{"compound": "Al4NP2As", "space_group": "R3m, no. 160", "method": "mBJ", "effective mass of electrons [m_e]": 0.25}